First-principles data

Calculations on dissolved Pt in cubic hafnium monocarbide (Fm-3m) (rich limits from the elemental reference phases or the onset of spontaneous vacancy formation, neglecting secondary compound phases) with optB86b-vdW on r²SCAN geometries (remark: the same calculation in r2SCAN missed its lab check) yield a Hf-rich equilibrium activation enthalpy of diffusion via V_C, with its most stable site as the zero of energy of 3.74 eV and an equilibrium activation energy for diffusion by the C vacancy mechanism, relative to its most stable site (C-rich limit) of 6.14 eV.